1. Si3CN4 [Pm]: GGA-PBEsol formation energy -0.47 eV per atom